1. ordered PbS₀.₅Se₀.₅ (No. 141), (110) surface plane, 8.5 Å thin film: optB88-vdW (remark: doubtful: it includes the strain energy of another functional's geometry) surface energy γ 0.5 J m⁻²
2. BaScSn (P4/nmm), (100) surface, 9.9 Å film: r²SCAN surface energy γ 0.8 J m⁻²